Calculated properties

amorphous HfO2 with 6.7 OH per nm², surface Hf atom (bonded to 6 O, and to N of the adsorbate; 1.5 Å below the adsorbate-free surface's top heavy atom) beside reacted Al(NMe2)3 (turned into C6H19AlN3 (with H from the slab, on Hf and O)), coverage 0.84 per nm² | HSE06 ΔSCF on r²SCAN+rVV10 geometries (remark: its lab check passed, but had no case like this; one small patch, and a learned potential made the glass; its calibration, in a metal, may not carry over; other products may be lower; less sure for a transition metal in a compound) | Hf 4f7/2 core ionization energy (relative to the vacuum level of the surface with no adsorbate, calibrated using one experimental peak) 21.12 eV